When the vacancy-magnesium pair (V_Al–Mg_Al) in α-Al2O3 (charge -1, spin 1/2, about C1 symmetry, nucleus: O with 3 Al at 1.82 to 1.94 Å and 1 Mg at 1.94 Å, 2.69 Å from the atom with the most spin) is calculated with HSE06 (remark: the ground state is unsure), the l = 1 component of the spin population in the atom's PAW sphere is 0.014 electrons.
We ran HSE06 on the vacancy-tungsten pair (V_Ga–W_In) in InGaZnO4 [P2/m] (Ga and Zn ordered in rows, charge +1, spin 1/2, on the In site with 6 O at a mean 2.19 Å, about C1 symmetry, nucleus: O with 2 Zn at 1.96 to 1.97 Å and 1 Ga at 2.15 Å, with the most spin) (remark: not fully relaxed) and found that its l = 1 component of the spin population in the atom's PAW sphere is 0.697 electrons.
We ran HSE06 on the fluorine-fluorine pair (F_i–F_O) in α-quartz SiO2 (charge -1, spin 1/2, about C1 symmetry, nucleus: O with 2 Si at 1.61 to 1.65 Å, 1.65 Å from the atom with the most spin) (remark: this charge is never the stable one) and found that its l = 1 component of the spin population in the atom's PAW sphere is 0.017 electrons.
When interstitial H in wurtzite AlN [P63mc] (charge 0, spin 1/2, about C3v symmetry, nucleus: N with 4 Al at 1.88 to 1.92 Å and 1 H at 2.11 Å, 2.11 Å from the atom with the most spin, mean of 3 alike) is calculated with HSE06 (remark: this charge is never the stable one), the l = 1 component of the spin population in the atom's PAW sphere is 0.044 electrons.
When a lanthanum atom occupying a hafnium lattice site (La_Hf) in HfZrO4 [Pc] (polar orthorhombic phase, Hf and Zr in alternate (001) planes, charge +1, spin 1, about C1 symmetry, nucleus: O with 1 Hf at 2.01 Å, 1 Zr at 2.15 Å, 1 O at 2.31 Å and 1 La at 2.49 Å, 2.31 Å from the atom with the most spin) is calculated with HSE06 (remark: a lower, rearranged state exists; the defect's images may have set the spin's place), the l = 1 component of the spin population in the atom's PAW sphere is 0.295 electrons.
We ran HSE06 on the vacancy-aluminum pair (V_Zn–Al_Zn) in wurtzite ZnO [P63mc] (charge +1, spin 1, about Cs symmetry, nucleus: O with 4 Zn at 1.95 to 1.99 Å, 3.02 Å from the atom with the most spin, mean of 2 alike) and found that its l = 1 component of the spin population in the atom's PAW sphere is 0.032 electrons.
We ran HSE06 on As on Hf's site in monoclinic HfO2 [P21/c] (charge 0, spin 1/2, about C1 symmetry, nucleus: O with 3 Hf at 2.13 to 2.23 Å and 1 As at 2.28 Å, 2.28 Å from the atom with the most spin) (remark: this charge is never the stable one) and found that its l = 1 component of the spin population in the atom's PAW sphere is 0.105 electrons.
When the vacancy-germanium pair (V_N–Ge_Si) in β-Si3N4 (charge 0, spin 1/2, on the N site with 3 Si at a mean 1.73 Å, about Cs symmetry, nucleus: N with 3 Si at 1.72 to 1.73 Å, 1.72 Å from the atom with the most spin, mean of 2 alike) is calculated with HSE06, the l = 1 component of the spin population in the atom's PAW sphere is 0.026 electrons.
When interstitial H next to interstitial H in Si2N2O [Cmc21] (charge +1, spin 1/2, about C1 symmetry, nucleus: N with 1 H at 1.06 Å and 3 Si at 1.82 to 1.84 Å, 2.55 Å from the atom with the most spin) is calculated with HSE06 (remark: this charge is never the stable one), the l = 1 component of the spin population in the atom's PAW sphere is 0.041 electrons.
When F on N's site next to a vacancy of Ga in wurtzite GaN [P63mc] (charge +1, spin 1, about Cs symmetry, nucleus: N with 3 Ga at 1.92 to 1.93 Å, with the most spin, mean of 2 alike) is calculated with HSE06 (remark: the ground state is unsure), the l = 1 component of the spin population in the atom's PAW sphere is 0.530 electrons.
We ran HSE06 on a magnesium atom occupying a titanium lattice site (Mg_Ti) in rutile (TiO2) (charge -1, spin 1/2, about Cs symmetry, nucleus: O with 1 Mg at 2.08 Å and 2 Ti at 2.08 to 2.10 Å, with the most spin) (remark: this charge is never the stable one) and found that its l = 1 component of the spin population in the atom's PAW sphere is 0.707 electrons.
We ran HSE06 on a vacancy of In next to interstitial H in bixbyite In2O3 [Ia-3] (charge -1, spin 1/2, on the In site with 6 O at a mean 2.19 Å, about C1 symmetry, nucleus: O with 1 H at 2.05 Å and 3 In at 2.14 to 2.15 Å, 2.98 Å from the atom with the most spin) (remark: this charge is never the stable one) and found that its l = 1 component of the spin population in the atom's PAW sphere is 0.022 electrons.
We ran HSE06 on B on Mg's site in MgO [Fm-3m] (charge 0, spin 1/2, about C3v symmetry, nucleus: O with 1 B at 1.53 Å and 5 Mg at 2.09 to 2.38 Å, 1.53 Å from the atom with the most spin, mean of 3 alike) and found that its l = 1 component of the spin population in the atom's PAW sphere is 0.020 electrons.
We ran HSE06 on Al on Si's site next to N on Si's site in diamond cubic Si [Fd-3m] (charge -1, spin 1/2, about Cs symmetry, nucleus: N with 2 Si at 1.79 Å and 1 Al at 1.95 Å, part of the defect, 3.03 Å from the atom with the most spin) and found that its l = 1 component of the spin population in the atom's PAW sphere is 0.040 electrons.